DFT results

Q: What does transition-state theory on HSE06-D3(BJ)//r²SCAN+rVV10 give for the etch step (*Si)3SiBr + HF(g) → (*Si)2SiBrF + *SiH (HF breaking the Si-Si back bond) on Si(111), with one H on each top Si atom (1.15 nm² cell) (remark: r2SCAN+rVV10 missed its lab check on barriers; other bonds change too)?
A: The log10(r/s⁻¹) for barrier crossing per vacant site from the gas at 1 Torr and 25 °C is -30.8, the log10(r/s⁻¹) for barrier crossing per vacant site from the gas at 1 Torr and 250 °C is -16.4, the log10(r/s⁻¹) for barrier crossing per vacant site from the gas at 1 Torr and 600 °C is -8.7, the log10 of the forward rate constant (s⁻¹) at 25 °C, starting from the adsorbed reactant is -24.9 and the log10 of the forward rate constant (s⁻¹) at 250 °C, starting from the adsorbed reactant is -9.3.

Q: What does transition-state theory on HSE06-D3(BJ)//r²SCAN+rVV10 give for the reaction Ge2H6(g) + H* → GeH3* + GeH4(g) (exchange with a surface group; the molecule's Ge atom gives one of its own H atoms to the leaving group, and takes the surface's) at a surface Ge atom on H-terminated Ge(001)-(2×1) (surface cell area 2.56 nm²) (remark: not checked against measurements)?
A: The log10(rate/s⁻¹) per free site from the gas at 1 Torr, 300 °C is -7.0, the log10(rate/s⁻¹) per free site from the gas at 1 Torr, 400 °C is -5.5, the log10(rate/s⁻¹) per free site from the gas at 1 Torr, 500 °C is -4.3, the base-10 logarithm of the rate constant (s⁻¹) at 300 °C, with the adsorbed state as the initial state is -0.7, the base-10 logarithm of the rate constant (s⁻¹) at 400 °C, with the adsorbed state as the initial state is 1.5 and the base-10 logarithm of the rate constant (s⁻¹) at 500 °C, with the adsorbed state as the initial state is 3.1.

Task: estimate the transition-state theory on RPBE//r²SCAN+rVV10 result for the reaction O-SiMe2(NMe2)* + H → O-SiMe(NMe2)* + CH4 (ligand's removal by a hydrogen atom; following O-H* + SiMe2(NMe2)2 → O-SiMe2(NMe2)* + HNMe2; the grafted Si is bonded to one O of the surface) on α-cristobalite SiO2(101) with 4.9 single silanols per nm² (1.63 nm² cell) (remark: not checked against measurements).
Answer: log10(rate/s⁻¹) per free site from the gas at 1 Torr, 100 °C -9.8, log10(rate/s⁻¹) per free site from the gas at 1 Torr, 200 °C -6.6, log10(rate/s⁻¹) per free site from the gas at 1 Torr, 300 °C -4.5 and log10(rate/s⁻¹) per free site from the gas at 1 Torr, 400 °C -3.1

Task: estimate the transition-state theory on rev-vdW-DF2//r²SCAN+rVV10 result for the reaction AsH3(g) → AsH2* + H* (dissociative adsorption) at two bonded surface atoms (bare Ge and bare Ge) on otherwise H-covered Si(110) (1.25 nm² cell) (remark: r2SCAN+rVV10 missed its lab check on barriers).
Answer: log10(rate/s⁻¹) per free site from the gas at 1 Torr, 400 °C 1.4, log10(rate/s⁻¹) per free site from the gas at 1 Torr, 600 °C 1.7, log10(rate/s⁻¹) per free site from the gas at 1 Torr, 800 °C 1.9, log10(rate/s⁻¹) per free site from the gas at 1 Torr, 1000 °C 2.1, base-10 logarithm of the rate constant (s⁻¹) at 400 °C, with the adsorbed state as the initial state 8.3 and base-10 logarithm of the rate constant (s⁻¹) at 600 °C, with the adsorbed state as the initial state 9.3

Q: What does transition-state theory on RPBE//r²SCAN+rVV10 give for the reaction SiH3CH3(g) → SiH2CH3* + H* (dissociative adsorption; SiH2CH3 goes to the Ge atom and H to the B atom) at the two atoms of one dimer (bare Ge and bare B) on 2×1-reconstructed clean Ge(001) (surface cell area 2.56 nm²) (remark: r2SCAN+rVV10 missed its lab check on barriers; a barrierless path may exist; a higher saddle may lie on the way; a lower path may exist; the saddle covers only a later part of the step; the saddle may be that of another motion)?
A: The log10(rate/s⁻¹) per free site from the gas at 1 Torr, 300 °C is 0.0, the log10(rate/s⁻¹) per free site from the gas at 1 Torr, 400 °C is 0.3 and the log10(rate/s⁻¹) per free site from the gas at 1 Torr, 500 °C is 0.5.

Q: What does transition-state theory on rev-vdW-DF2//r²SCAN+rVV10 give for the reaction GeH4(g) → GeH3* + H* (dissociative adsorption) at the two atoms of one dimer (bare Si and bare Si) on clean Si(001)-2×1, with one C atom just under the site (2.36 nm² cell) (remark: r2SCAN+rVV10 missed its lab check on barriers; a barrierless path may exist)?
A: The log10(rate/s⁻¹) per free site from the gas at 1 Torr, 400 °C is 3.3, the log10(rate/s⁻¹) per free site from the gas at 1 Torr, 600 °C is 3.3, the log10(rate/s⁻¹) per free site from the gas at 1 Torr, 800 °C is 3.3, the log10(rate/s⁻¹) per free site from the gas at 1 Torr, 1000 °C is 3.4, the base-10 logarithm of the rate constant (s⁻¹) at 400 °C, with the adsorbed state as the initial state is 9.8 and the base-10 logarithm of the rate constant (s⁻¹) at 600 °C, with the adsorbed state as the initial state is 10.3.